Calculated properties

crystal & symmetry & method & magnetic moment [μB/atom] \\
\hline
YZr3N5 & Cm & r²SCAN & 0.00 \\